{"compound": "β-Si3N4", "system": "nearest-neighbor O_N–V_N pair, charge +1, spin 1/2, on the N site with 3 Si at a mean 1.73 Å and the N site with 3 Si at a mean 1.74 Å, about Cs symmetry, nucleus: Si with 3 N at 1.72 to 1.75 Å, 2.71 Å from the atom with the most spin", "method": "DD-PBE0 on HSE06 geometries", "remark": "this charge is never the stable one", "local spin population from Voronoi analysis [electrons]": 0.171}
{"compound": "gaseous FeS", "system": "name: iron monosulfide", "method": "B2GP-PLYP-D3(BJ)//ωB97X-D3(BJ)", "remark": "not checked against measurements; a ground state's spin is unsure", "adiabatic ionization energy (AIE) [eV]": 7.67, "EA_ad [eV]": 1.86, "vertical detachment energy (VDE) of the anion [eV]": 1.98}
{"compound": "solid C8H12O8Si (SMILES CC(=O)O[Si](OC(C)=O)(OC(C)=O)OC(C)=O)", "system": "molecular crystal, sp. gr. P-421c, Z(primitive) = 2", "method": "rev-vdW-DF2", "ρ [g/cm³]": 1.522, "lattice constant a [Å]": 7.181, "lattice constant c [Å]": 11.181, "wavenumber of the lowest-lying optical phonon at the Brillouin zone center [cm-1]": 37}
{"compound": "SiOCH, modeled as methylated amorphous SiO2 with 2.8 Si-CH3 and 1.4 OH per nm²", "system": "reaction OH* + HexSH → C6H13S* + H2O (HexSH = hexanethiol), A = 1.45 nm² per cell", "method": "rev-vdW-DF2//r2SCAN+rVV10", "remark": "r2SCAN+rVV10 missed its lab check on barriers; one patch of a glass that a learned potential made; the slab may have a lower form", "surface reaction barrier starting from the adsorbed state [eV]": 1.63, "transition-state level, with the zero of energy at the separated reactants [eV]": 0.82}
{"compound": "polar orthorhombic (Pca21) HfO2 with Al on 6.25% of the cation sites and Ta on 6.25% of the cation sites", "system": "stress-free, one quasi-random Hf28Al2Ta2O64 cell, uniform polarization reversal with the polar and spacer layers swapping roles", "method": "DFT-PBEsol", "remark": "the same calculation in r2SCAN+rVV10 missed its lab check; real films switch at far lower fields", "E_c (intrinsic, max. path slope, forward) [MV/cm]": 12.1, "E_c (intrinsic, max. path slope, backward) [MV/cm]": 11.6}
{"compound": "reaction Mo((CH3)3CN)2(N(CH3)2)* → Mo((CH3)3CN)2* + N(CH3)2* on Si-terminated tetragonal MoSi2(112)", "method": "RPBE//rev-vdW-DF2", "remark": "the barrier may be too low, as DFT didn't follow the whole path", "forward barrier E_a,fwd, referenced to the adsorbed reactant [eV]": 0.24}
{"compound": "the aqueous equilibrium [Fe(H2O)6]³⁺ + C2H3N3 ⇌ [Fe(C2H3N3)(H2O)5]³⁺ + H2O", "system": "ligand, in any protonation state: 1,2,4-triazole", "method": "LC-ωPBE-D3(BJ)/SMD//B3LYP-D4 with no outer waters", "remark": "the same calculation in ωB97M-V/SMD missed its lab check; the method's mean absolute error on like measurements is 8.8 log units", "binding constant expressed as log10 K at 25 °C": 2.9}
{"compound": "TiC(100)-supported Ti_3 cluster (bare support)", "system": "lowest-energy non-flat-lying structure", "method": "r2SCAN+rVV10", "shortest Ti-Ti internuclear distance in the cluster [angstrom]": 2.65, "shortest interatomic distance to C in the surface [angstrom]": 2.17, "net atomic charge summed over the cluster, Bader method [e]": 1.63, "m_s of the cluster (Hirshfeld, net) [μB]": 3.0, "metal–support adhesion energy of the whole cluster, with the free cluster held in its adsorbed shape (positive if bound) [eV]": 6.68}
{"compound": "gaseous SiH2(vinyl)", "system": "name: dihydrido(vinyl)silicon", "method": "binary-encounter-Bethe (BEB) theory on Hartree-Fock orbitals with an ωB97M-V threshold", "remark": "not checked against measurements", "maximum total ionisation cross section by electron impact [Å²]": 9.04, "electron kinetic energy at the ionisation cross-section peak (E_peak) [eV]": 64}
{"compound": "freestanding (001)-oriented Hf0.5Zr0.5O2 thin film 6 cation layers thick, cut from the ferroelectric orthorhombic Pca2_1 phase", "system": "polar axis: c, cation order: alternating Hf/Zr planes, HF uptake per face: 2 per 26 Å² cell, face labels: by as-cut polarization", "method": "LDA on r2SCAN+rVV10 geometries", "remark": "not checked against measurements", "E_rel of the parent crystal (reference: bulk monoclinic P21/c) [meV per cation]": 43.9}
{"compound": "NH3 adsorbed on bare Ni(100)", "system": "coverage 1.04 per nm², intact", "method": "RPBE", "remark": "the same calculation in r2SCAN+rVV10 missed its lab check", "adsorption energy (negative if bound) [eV]": -0.62}
{"compound": "Σ5(210)[001] STGB in fcc Al", "method": "r2SCAN + Landauer transport", "remark": "this method missed its lab check", "resistance-area product [fΩ m²]": 0.436, "R̄ [%]": 38.1, "G/A (Landauer) [×10¹⁵ S/m²]": 0.8745}
{"compound": "amorphous InGaZnO_x (In/Ga/Zn molar ratio 1/3/2)", "system": "O atom (bonded to 1 In, 1 Ga and 2 Zn at 1.90 to 2.16 Å), quenched structure 5, no defects", "method": "DFT-r2SCAN", "remark": "such values missed their lab check; a learned potential made the glass", "electric quadrupole coupling constant C_Q of the O-17 nucleus [MHz]": 3.01, "asymmetry parameter η of the electric field gradient tensor": 0.19}
{"compound": "amorphous InGaZnO_x (In/Ga/Zn molar ratio 10/1/1)", "system": "O atom (bonded to 3 In and 1 Zn; 3.56 Å from the defect) (the higher in coupling of 2 such) at an O vacancy (charge +2; the missing O was bonded to 3 In; nearest metals In at 2.4 Å, In at 2.6 Å, In at 2.9 Å, In at 2.9 Å and Zn at 3.2 Å)", "method": "DFT-r2SCAN", "remark": "such values missed their lab check; a learned potential made the glass", "electric quadrupole coupling constant C_Q of the O-17 nucleus [MHz]": 3.67, "asymmetry parameter η of the electric field gradient tensor": 0.59}
{"compound": "amorphous HfO2 surface with an OH density of 6.7 nm⁻²", "system": "tetrakis(dimethylamido)titanium adsorbed, A = 1.19 nm² per cell", "method": "r2SCAN+rVV10", "remark": "includes a rearrangement of the surface; one patch of a glass that a learned potential made", "nearest-neighbour distance from the molecule's Ti to surface O [angstrom]": 2.04, "nearest-neighbour distance from the molecule's N to surface Hf [angstrom]": 2.33, "nearest-neighbour distance from the molecule's N to surface H [angstrom]": 1.78, "maximum relative elongation of the molecule's Ti–N bonds on adsorption [%]": 13, "adsorbate net charge from Bader analysis [e]": 0.05}
{"compound": "wz-Al0.75Sc0.25N with a cation-site Y concentration of 2.08%", "system": "0 GPa, Al35Sc12YN48 quasirandom supercell, single configuration", "method": "r2SCAN+rVV10", "remark": "not checked against measurements", "unit-cell dimension a [angstrom]": 3.233, "cell length c [angstrom]": 5.016}
{"compound": "individual Ta atom on an uncovered AlN(10-10) substrate", "method": "HSE06//r2SCAN+rVV10", "remark": "the same calculation in r2SCAN+rVV10 missed its lab check on barriers; assumes that the spin changes freely along the path", "hopping diffusion barrier E_hop along the lowest-barrier direction [eV]": 0.692, "second-lowest directional hopping barrier for surface diffusion [eV]": 3.017}
{"compound": "Si(100)-(2×1) surface with every surface dimer terminated by one Cl per atom", "system": "etch step (*Ge)2SiCl2 → the surface without it + SiCl2(g) (SiCl2 leaving; once the site has reacted with 1 Cl2; Ge in place of three of the site's Si neighbours), surface area of 1.18 nm² per cell", "method": "transition-state theory on HSE06-D3(BJ)//r2SCAN+rVV10", "remark": "r2SCAN+rVV10 missed its lab check on barriers; includes the strain of a crowded layer; the products lie above the transition state; the saddle may be that of another motion", "log10 of the barrier-crossing rate constant in s⁻¹ at 25 °C": -5.0, "log10 of the barrier-crossing rate constant in s⁻¹ at 250 °C": 3.3, "log10 of the barrier-crossing rate constant in s⁻¹ at 600 °C": 7.8}
{"compound": "a free-standing (111) film of 8 cation layers cut from cubic (fluorite, Fm-3m) CeO2", "system": "bare", "method": "r2SCAN+rVV10", "remark": "not checked against measurements; the k-mesh can miss a band edge", "E_vac − E_VBM averaged over both surfaces [eV]": 6.62, "electron affinity referenced to the mean vacuum level of the two surfaces [eV]": 4.50, "computed band gap (counting any surface states) [eV]": 2.13}
{"compound": "Mo3Se4", "space_group": "R-3", "system": "r2SCAN structure", "method": "DFT-r2SCAN", "average Fermi velocity [×10⁵ m/s]": 1.61}
{"compound": "the reaction cyclo[CH(SiCl3)CHCHCHCH]* → cyclo[CH(SiCl2)CHCHCHCH]* + Cl* on Si-terminated TiSi(210) (axes b < c < a)", "method": "r2SCAN+rVV10//rev-vdW-DF2", "remark": "the same calculation in rev-vdW-DF2 missed its lab check", "forward barrier E_a,fwd, referenced to the adsorbed reactant [eV]": 0.81, "saddle-point energy with respect to the gaseous reactant [eV]": -0.22}
{"compound": "[IrCl(OH)(H2O)4]⁺ cation in water", "system": "octahedral, S = 0", "method": "B3LYP-D4/C-PCM with no outer waters", "length of the Ir–Cl bond [angstrom]": 2.339, "r(Ir-OH) [angstrom]": 1.999, "shortest iridium–water bond length [angstrom]": 2.069, "longest Ir–OH2 bond length [angstrom]": 2.140}
{"compound": "4H-SiC", "space_group": "P6_3mc", "system": "nearest-neighbor O_C–V_Si pair, hk configuration, C(h) and Si(k) sites, total magnetic moment 2 μ_B for q = 0 and 1 μ_B for q = -1", "method": "DFT-HSE06", "acceptor ionization energy (0/-1) [eV]": 1.97, "E_c − ε(0/-1) [eV]": 1.17}
{"compound": "Re7B3", "space_group": "P6_3mc", "system": "crystal structure from r2SCAN", "method": "DFT-HSE06", "areal ballistic conductance for transport normal to the (0001) plane [×10¹⁵ S/m²]": 0.498, "areal ballistic conductance for transport normal to the (10-10) plane [×10¹⁵ S/m²]": 0.435, "areal ballistic conductance for transport normal to the (11-20) plane [×10¹⁵ S/m²]": 0.431, "areal ballistic conductance for transport normal to the (10-11) plane [×10¹⁵ S/m²]": 0.484}